Within r²SCAN+rVV10, tetragonal Sr-In-La compound Sr$_4$In$_5$La [No. 123] is found to have an enthalpy of formation of -0.56 eV per atom.
monoclinic IrAuS$_4$ (iridium gold sulfide) [No. 10] ((001) in-plane biaxial strain of +1.5%) was studied in hybrid DFT (HSE06), where its distance from Ir to its farthest first-shell neighbor equals 2.386 Å and its out-of-plane strain ε$_⊥$ for the (001) orientation equals -0.470 %.
monoclinic Mn$_4$Pd$_8$MgZnBi$_2$ [No. 12] was studied in DFT (r2SCAN), where its enthalpy of formation equals -0.43 eV per atom.
cubic Cs-Au compound CsAu [No. 221] was studied in WC, where its directional harmonic mean hole mass ⟨1/m$_h$*⟩⁻¹ equals 0.138 m_e.